Computed values

With HSE06-D3(BJ)//r2SCAN+rVV10, we obtain for the reaction Ge-O-H* + Sn(NMe2)4 → Ge-O-Sn(NMe2)3* + HNMe2 (next cycle's ligand exchange; following O-H* + GeCl4 → O-GeCl3* + HCl and then O-GeCl3* + H2O → O-GeCl2(OH)* + HCl and then O-GeCl2(OH)* + H2O → O-GeCl(OH)2* + HCl and then O-GeCl(OH)2* + H2O → O-Ge(OH)3* + HCl; the grafted Ge is bonded to one O of the surface) on hydroxylated α-cristobalite SiO2(101) (single silanols, 4.9 OH/nm²) (slab area 1.63 nm² per cell) a slab ε_LUMO referenced to the vacuum level (after the step, any evolved gas removed) of -1.42 eV.

With HSE06-D3(BJ)//r2SCAN+rVV10, we obtain for the etch step (*N)Si(OH)3 + H2O(g) → *NH + Si(OH)4(g) (H2O breaking the last Si-N back bond; once the site has reacted with 2 H2O) on OH/NH-terminated β-Si3N4(0001) (6.0 OH/nm², 6.0 NH/nm²) (supercell cross-section 1.50 nm²) (remark: one edge is a state of the slab's back; the reference surface relaxed to a lower form; the surface is metastable, as it has a lower form) a position of the slab's lowest empty electronic level after the step and loss of any gaseous product (vacuum level set to zero) of -2.05 eV.